Calculated properties

r2SCAN on r2SCAN+rVV10 geometries predicts that the reaction Si-O + HF → Si-F + H-O of one molecule with one Si-O bond in SiO₂ glass (at one 1.65 Å bond picked for a low product, with the attacked Si bonded to 4 O, and the leaving O to 2 Si at an angle of 157° to the bond) (remark: barely checked against measurements; a learned potential made the glass; probably about 0.2 eV too low, to judge by coupled cluster on molecules) has an energy of the transition state with respect to the separated reactants (free molecule and glass) of 0.74 eV and an energy barrier relative to the most stable pre-reaction complex at the bond of 0.85 eV.
optB88-vdW//rev-vdW-DF2 gives Si-precovered Ir(111) (7.8 Si per nm²) with adsorbed Si₂H₆ (1.03 nm² cell) (remark: the same calculation in rev-vdW-DF2 missed its lab check on clean surfaces) an E_ads (negative if bound) of -0.42 eV.
LAK with a full core hole on r2SCAN geometries gives an O atom (neighbours Zn at 1.96 Å (which has 4 O), Zn at 2.03 Å (4 O), In at 2.19 Å (6 O), In at 2.23 Å (6 O); 2.58 Å from the defect) at an O vacancy (charge +2; the missing O was bonded to 1 Ga and 2 Zn; nearest metals Zn at 2.2 Å, Ga at 2.5 Å, Zn at 2.8 Å, Ga at 3.1 Å and Ga at 3.5 Å) in InGaZnO₄ in the amorphous phase (1 eV broadening, energy scale calibrated to ZnO's measured peak) (remark: not checked against measurements; a learned potential made the glass) a maximum cross-section σ_max of the 1st of 3 O K-edge absorption peaks of 1.28 Mb, a X-ray absorption cross-section σ at the 2nd of 3 O K-edge peaks of 0.61 Mb and an O K-edge NEXAFS cross section at the 3rd of 3 maxima of 0.58 Mb.
DFT-PBEsol predicts that an extra Si atom adsorbed on the terminating Si/Zr layer of CuAl₂-type Zr₂Si(211) (ideal cut, lowest-energy termination) (remark: not checked against measurements; this ideal face wouldn't be stable in equilibrium) has a ΔEf^eff vs. stoichiometric bulk at 300 °C of 0.12 eV.
RPBE ΔSCF on r2SCAN+rVV10 geometries predicts that a C atom (in C3H5O2; bonded to 2 O and C) of reacted EtCOOH (split into C3H5O2 (on Ti) and H (on Ti)) on pristine TiN (100) facet (coverage 0.86 per nm²) (remark: not checked against measurements; other products may be lower) has a binding-energy shift of the C 1s photoelectron peak, vacuum-referenced by adding the adsorbate-free surface's work function, relative to C attached to 2 O and one C in gas-phase propanoic acid of -4.70 eV.
LAK on r2SCAN geometries gives a Zn atom (bonded to 4 O; 3.34 Å from the defect) at an O vacancy holding one H (charge -1; as H on metal; the missing O was bonded to 2 Ga and 1 Zn; nearest metals Zn at 1.6 Å, Ga at 1.8 Å, Zn at 3.0 Å, Ga at 3.2 Å and Zn at 3.3 Å) in amorphous Ga-Zn oxide (Ga:Zn = 1:2) (remark: such values missed their lab check; a learned potential made the glass; metals trap two of the electrons, and in HSE06 such forms are almost never as stable as charge +1) a ⁶⁷Zn quadrupole coupling C_Q (eQV_zz/h) of -18.4 MHz.
r2SCAN+rVV10 gives the reaction Si-H + HF → Si-F + H2 of one molecule with one Si-H bond in a-Si:H (10% H, H₁₂Si₁₀₈ cell) (at one 1.5 Å bond picked as typical, with the attacked Si bonded to H at 1.50, Si at 2.35, Si at 2.36 and Si at 2.36 Å, and the leaving H to 1 Si) (remark: this method missed its lab check on reaction energies; a learned potential made the glass; some cells of the glass have a lower form) a G(products) − G(reactants) at 25 °C with the by-product in the gas phase and each gas at 1 bar of -1.01 eV, a G(products) − G(reactants) at 400 °C with the by-product in the gas phase and each gas at 1 bar of -0.94 eV and a G(products) − G(reactants) at 900 °C with the by-product in the gas phase and each gas at 1 bar of -0.86 eV.
transition-state theory on rev-vdW-DF2//r2SCAN+rVV10 (no better than guessing on published processes) predicts that the initial uptake of RuO4 with no inhibitor on TiN(111), with a full layer of NH in the places of the next N versus amorphous SiO2 with 4.1 OH per nm² (precursor at 10 Pa) (remark: this method missed its lab check on sticking probabilities; first steps on ideal surfaces, not a film's selectivity; one patch of a glass that a learned potential made; the limits are for a further step that takes 1 s or no time; the slab has a lower form; this approach missed its lab check on selectivity; uptake on NH-covered TiN may be too high) has a lower limit of log10 of the uptake rate on NH-covered TiN over that on SiO2 (150 °C) of 12.2, a lower limit of log10 of the uptake rate on NH-covered TiN over that on SiO2 (250 °C) of 10.7, a lower limit of log10 of the uptake rate on NH-covered TiN over that on SiO2 (350 °C) of 9.4, a upper limit of log10 of the uptake rate on NH-covered TiN over that on SiO2 (150 °C) of 24.7, a upper limit of log10 of the uptake rate on NH-covered TiN over that on SiO2 (250 °C) of 23.1 and a upper limit of log10 of the uptake rate on NH-covered TiN over that on SiO2 (350 °C) of 21.7.
CCSD(T)//ωB97X-D3(BJ) gives the gas-phase dissociative electron attachment e⁻ + SiMe2(SH) → SiMe2⁻ + SH (remark: not checked against measurements) a thermodynamic threshold energy at 0 K of 2.36 eV.
r2SCAN + a wind-force scattering model predicts that the jump of one host Al atom into a neighboring Al vacancy in Al₄Ca [I4/mmm] (2.55 Å jump with fractional vector 0, 0, 0.23, from the 4e Al site to an equivalent one) (remark: this method missed its lab check; the scattering model may not suit this case) has an electromigration wind-force coefficient K, Z*_wind × ρ, with j parallel to the jump vector (negative = force in the direction of electron flow) of -227 μΩ-cm.
r2SCAN+rVV10 predicts that GaMe3 adsorbed on Ru(0001), with a quarter layer of O in hcp hollows (2×2) (coverage 0.99 per nm², intact) (remark: at best metastable, as a reacted form is lower in r2SCAN+rVV10) has a total Bader charge summed over the adsorbate atoms, net of nuclear charge of 0.08 e and a change in work function on adsorption (ΔΦ) of -0.19 eV.
PBE0-D3(BJ) predicts that the gas-phase reaction SeClBr → SeCl + Br has a length of the Se-Br bond to the dissociating ligand before dissociation of 2.297 Å, a total Wiberg-Mayer bond index to the leaving ligand of 0.99, a relaxed force constant of the bond that breaks of 222 N/m, a q_Bader(LG), reactant (LG = leaving group) of -0.18 e and an electronic dissociation energy to unrelaxed fragments of 231 kJ mol⁻¹.
rev-vdW-DF2 gives the reaction Mo((CH3)3CN)2(N(CH3)2)* → Mo((CH3)3CN)2* + N(CH3)2* on Mo(110) (remark: this method missed its lab check) an ETS − EIS, with the adsorbed reactant as initial state of 0.45 eV.
DFT (r2SCAN) gives an O atom (neighbours Zn at 1.93 Å (which has 4 O), Zn at 1.97 Å (4 O), In at 2.09 Å (5 O); 2.53 Å from the defect) at interstitial H (charge 0; as H on metal; nearest metals Zn at 1.7 Å, In at 2.2 Å, Zn at 2.3 Å, In at 2.6 Å and Zn at 2.9 Å) in non-crystalline In-Zn oxide of metal composition In:Zn = 1:1 (remark: a learned potential made the glass; the structure isn't a minimum in HSE06; this form is never the stable one in HSE06) an integrated s spin density within the atom's PAW sphere of 0.002 electrons and a p-orbital spin population in the atom's PAW sphere of 0.101 electrons.
LAK on r2SCAN geometries predicts that an O atom (bonded to 3 In; 3.20 Å from the defect) at an O vacancy holding one H (charge +1; as H on metal; the missing O was bonded to 3 In and 1 Zn; nearest metals Zn at 1.9 Å, In at 2.1 Å, In at 2.5 Å, In at 2.6 Å and Zn at 3.5 Å) in amorphous oxide with a metal composition of In:Ga:Zn = 2:1:1 (remark: such values missed their lab check; a learned potential made the glass) has a ¹⁷O quadrupole coupling constant (C_Q) of 4.83 MHz.
transition-state theory on rev-vdW-DF2//r2SCAN+rVV10 gives the reaction O-H* + Ru(tmm)(CO)3 → O-Ru(CO)3(tmm·H)* (Ru(tmm)(CO)3 = tricarbonyl(trimethylenemethane)ruthenium) at a full inhibitor layer of butylphosphonic acid (bound by BuPO3H2 + OH* → PC4H10O3* + H2O; 3.4 per nm²) on amorphous TiO2 with 4.1 OH per nm² (1.46 nm² cell, gas at 10 Pa) (remark: not checked against measurements; from a constrained structure, not a true saddle; one patch of a glass that a learned potential made; the final products' energy is unknown; with estimated vibrations) a log10 of the net turnover frequency in s⁻¹ at 150 °C, neglecting competing reactions of -65.4, a log10 of the net turnover frequency in s⁻¹ at 250 °C, neglecting competing reactions of -53.0 and a log10 of the net turnover frequency in s⁻¹ at 350 °C, neglecting competing reactions of -44.7.
rev-vdW-DF2 predicts that scission of N(CH₃)₂* into CH₃NCH₂* and H* on γ-TiAl(110) terminated by Al (remark: this method missed its lab check) has an ETS − EIS, with the adsorbed reactant as initial state of 1.21 eV.
DFT (r2SCAN) predicts that an In atom (neighbours O at 2.10, 2.15, 2.19, 2.23, 2.25 and 2.27 Å; nearest metal Ga at 2.99 Å; 4.2 Å from the defect) at an O vacancy (charge +1; the missing O was bonded to 4 In; nearest metals In at 2.1 Å, In at 2.1 Å, In at 2.4 Å, In at 2.4 Å and Ga at 3.8 Å) in amorphous In-Ga oxide (In:Ga = 2:1) (remark: not checked against measurements; a learned potential made the glass; it may ionize in a larger cell; this method's Ga and In couplings were 30 to 70% too small in two measured radicals; the isotropic part lacks core polarization) has a ¹¹⁵In hyperfine tensor average (Axx + Ayy + Azz)/3 of 98.0 MHz, a principal ¹¹⁵In hyperfine coupling constant of least magnitude of 95.0 MHz, a ¹¹⁵In A-tensor principal value (middle by absolute value) of 95.0 MHz and a strongest principal hyperfine coupling to the indium-115 nucleus of 103 MHz.
HSE06 ΔSCF on r2SCAN geometries gives F on O's site next to S on O's site in wurtzite ZnO [P63mc] (charge +1, atom: Zn with 2 O at 1.91 Å, 1 F at 2.17 Å and 1 S at 2.22 Å, 2.2 Å from the defect) (remark: such values missed their lab check, which had only other elements) an EB(Zn 2p) − EB(Zn 2p, perfect crystal) of 1.12 eV.
hybrid DFT (HSE06) predicts that Ba on Mg's site in MgAl2O4 spinel [Fd-3m] has a Ba–O nearest-neighbour bond length for charge +2 of 2.33 Å, a displacement of Ba from the lattice site in charge state +2 of 0.60 Å, a Ba–O nearest-neighbour bond length for charge +1 of 2.17 Å, a displacement of Ba from the lattice site in charge state +1 of 0.17 Å, a Ba–O nearest-neighbour bond length for charge 0 of 2.24 Å and a displacement of Ba from the lattice site in charge state 0 of 0.01 Å.
r2SCAN+rVV10 on r2SCAN geometries gives an extra K atom in amorphous Si2N2O (charge +1, Fermi level at mid-gap, mean over cells' lowest sites) (remark: not checked against measurements; a learned potential made the glass; the guest binds to a flaw of the glass in some cells; the glass settled further in some cells) an incorporation energy with respect to bulk K of -1.67 eV and an E_sol (ref. free K atom) of -2.58 eV.
ωB97M-V/SMD//B3LYP-D4 gives the aqueous cleavage of the Si-H bond of SiH(SiH3)2-H (a cluster model of silicon) by two HF (3 further explicit waters, etchant at 1 mol/L, its parts already together, associative path) (remark: this method missed its lab check) an electronic energy change on forming the reactant complex from the isolated reactants of -20.2 kJ mol⁻¹, an electronic energy of the first transition state (Si–F bond formation with 4 hydrogen transfers) with respect to the isolated reactants of 40.7 kJ mol⁻¹, an E_elec rel. to isolated reactants (INT, adduct) of 38.8 kJ mol⁻¹, an electronic energy of TS2 (Si–H bond cleavage and H transfer) relative to separated reactants of 44.3 kJ mol⁻¹ and an electronic energy of the product complex relative to the isolated reactants of -65.2 kJ mol⁻¹.
rev-vdW-DF2//r2SCAN+rVV10 predicts that the reaction SiH4(g) + Cl* → SiH3* + HCl(g) (exchange with a surface group; the two bonds swap partners) at a surface Ge atom next to Ge on chlorine-passivated silicon (001) surface with 2×1 periodicity (2.36 nm² cell) (remark: not checked against measurements) has a pre-reaction adsorption energy, negative when bound of -0.13 eV.
harmonic transition-state theory on rev-vdW-DF2 gives the elementary step CH₃C(CH₃)NH* + * → CH₃C(CH₃)N* + H* on Al₃Ta(110) with Al termination (remark: this method missed its lab check on barriers; a structure isn't fully relaxed; the program warned about an electronic state; a lower minimum than the products' lies just after the saddle) a common logarithm of the rate constant of the back reaction in s⁻¹ per site, at 300 °C and unit coverages of 1.5.